Computed values

P63mc AlN(11-20) on C2/c BiVO4(010) | r²SCAN+rVV10 with HSE06 band edges | valence band offset ΔE_v (positive if lower in BiVO4) 0.218 eV | conduction band offset ΔE_c (positive if lower in BiVO4) 2.72 eV
TiO2(101) [I41/amd] on a tetragonal Cu2ZnGeS4(110) substrate, lattice match 2 | r²SCAN+rVV10 | ideal work of separation (W_sep) 0.562 J/m2 | minimum atom–atom distance between film and substrate 1.92 Å | interfacial dipole -0.0164 eV
orthorhombic perovskite NaMgF3(010) deposited on scheelite-type SrZnF4(001) | r²SCAN+rVV10 with HSE06 band edges | valence band offset ΔE_v (positive if lower in SrZnF4) -0.249 eV | conduction band offset ΔE_c (positive if lower in SrZnF4) 1.70 eV
cubic MgTe2(100) deposited on tetragonal K2PtCl4(001) | r²SCAN+rVV10 with HSE06 band edges | valence band offset ΔE_v (positive if lower in K2PtCl4) 0.0102 eV | conduction band offset ΔE_c (positive if lower in K2PtCl4) -1.32 eV
rhombohedral BeGeN2 in R3m | r²SCAN+rVV10 | calculated density 4.87 g/cc | E_coh 5.04 eV/atom
vertical PtO2/PtSe2 heterostructure of monolayers | r²SCAN+rVV10 with HSE06 band edges (remark: this method failed a lab check: barrier for holes) | valence band offset ΔE_v (positive if lower in PtO2) 2.13 eV
vertical WSeS/Mo0.5W0.5S2 heterostructure of monolayers | r²SCAN+rVV10 with HSE06 band edges | conduction band offset ΔE_c (positive if lower in Mo0.5W0.5S2) -0.00277 eV
hexagonal BeZr3Hf3Ge2 in P-62m | DFT-r2SCAN | theoretical band gap 0.00 eV
fcc Al(100) on a cubic BaSnO3(100) substrate, lattice match 2 | r²SCAN+rVV10 (remark: this method failed a lab check: work of separation) | ideal work of separation (W_sep) 2.21 J/m2
trigonal Tm2O2S(0001) on an orthorhombic Ta3N5(001) substrate | r²SCAN+rVV10 | ideal work of separation (W_sep) 1.56 J/m2 | minimum atom–atom distance between film and substrate 2.03 Å | interfacial dipole 0.345 eV
R-3m BaSiF6(10-10) on C2/c SrGeO3(10-1) | r²SCAN+rVV10 with HSE06 band edges | valence band offset ΔE_v (positive if lower in SrGeO3) -2.65 eV | conduction band offset ΔE_c (positive if lower in SrGeO3) 2.39 eV
Er3Si5 in contact with InAs(001) | DFT-r2SCAN | interface energy E_int 0.160 J/m2
P63/mmc MoS2(0001) on P63/mmc WSe2(0001) | r²SCAN+rVV10 with HSE06 band edges | valence band offset ΔE_v (positive if lower in WSe2) -0.580 eV | conduction band offset ΔE_c (positive if lower in WSe2) -0.549 eV [experimental value: the interface of WSe2 with MoS2: valence band offset = 0.83 eV (WSe2's edge is the higher, monolayer heterobilayer with finite twist angle, at K, micro-XPS with STM/STS), conduction band offset = 0.76 eV (in size, atomically thin van der Waals heterostructure, micro-beam XPS and STM/STS)]
cubic RbF(100) deposited on rock-salt LiF(100) | r²SCAN+rVV10 with HSE06 band edges | valence band offset ΔE_v (positive if lower in LiF) 0.755 eV | conduction band offset ΔE_c (positive if lower in LiF) -3.35 eV
R-3c Al2O3(0001) on P-3m1 MgI2(0001) | r²SCAN+rVV10 | ideal work of separation (W_sep) 0.316 J/m2 | minimum atom–atom distance between film and substrate 2.91 Å | interfacial dipole 0.364 eV
zinc-blende ZnS in F-43m | DFT-r2SCAN | calculated density 4.13 g/cc | signed distance to the hull of all other phases (positive above) -599 meV atom⁻¹ | E_coh 3.19 eV/atom [experimental value: density = 4.087 g/cm³ (cubic (-43m), single crystal), cohesive energy = 609 kJ/mol, or 3.16 eV per atom (zinc blende)]
tetragonal Ga2Hf4N in P4/mmm | DFT-r2SCAN | atomic volume 17.1 Å^3/atom
tetragonal MgF2(110) on a zinc-blende ZnTe(110) substrate | r²SCAN+rVV10 | ideal work of separation (W_sep) 0.213 J/m2 | minimum atom–atom distance between film and substrate 2.28 Å | interfacial dipole -0.243 eV
tetragonal SnF4(001) on an orthorhombic Sr2Nb2O7(010) substrate | r²SCAN+rVV10 | ideal work of separation (W_sep) 0.178 J/m2 | minimum atom–atom distance between film and substrate 2.59 Å | interfacial dipole 0.112 eV
tetragonal Bi13Sc26Na in I4/mmm | r²SCAN+rVV10 | ΔE_f -0.62 eV/atom
CdS0.375Se0.5625Te0.0625/CdSe on ZnTe(001) | HSE06 + spin-orbit coupling | conduction band offset ΔE_c (positive if lower in CdS0.375Se0.5625Te0.0625) -0.0477 eV | valence band offset ΔE_v (positive if lower in CdSe) 0.00139 eV | theoretical E_g(CdS0.375Se0.5625Te0.0625) 1.43 eV | theoretical E_g(CdSe) 1.38 eV
tetragonal Cd2Sr2SbAsF2 in P4mm | HSE06 with spin-orbit coupling where it matters, averaged at 300 K, over all directions | average effective mass of holes with the HSE06 hybrid functional 0.45 m_e
P42/mnm IrO2(110) on Ccce AuSn4(010) | r²SCAN+rVV10 | ideal work of separation (W_sep) 1.83 J/m2 | minimum atom–atom distance between film and substrate 2.10 Å | contact potential across the interface 1.77 eV
Ga0.6Zr0.4O1.7 on 4H-SiC | r²SCAN with hybrid band edges (remark: a learned potential made the glass; this method failed a lab check: barrier for electrons) | conduction-band offset ΔE_c (Ga0.6Zr0.4O1.7 relative to 4H-SiC) -0.0670 eV